DFT-HSE06 gives P at the N position in beta-trisilicon tetranitride (6h N site, charge +1, 1 unpaired electron) (remark: its small supercell probably lowers the symmetry) a P–Si interatomic distance (2 closest Si neighbours) of 2.10 angstrom, a longitudinal force constant Φ$_{L}$(P–Si) for the 2 Si atoms nearest to P of 17.7 eV/Å², a separation between phosphorus and its 3rd closest neighbouring silicon atom of 2.16 angstrom and a P–Si bond-stretching force constant k (3rd closest Si atom) of 12.0 eV/Å². DFT-r2SCAN gives interstitial P in zinc-blende GeSi (F-43m, no. 216) (ordered structure, +1 charge state) a P–Si interatomic distance (3 closest Si neighbours) of 2.35 angstrom and a P–Ge interatomic distance (3 closest Ge neighbours) of 2.51 angstrom. DFT-r2SCAN predicts that interstitial P in 4H-carborundum (4H polytype, charge state +1) has a P–Si distance (2nd to 3rd nearest Si atoms) of 2.40 angstrom and a P–Si stretching force constant for the 2nd to 3rd nearest Si atoms of 5.4 eV/Å².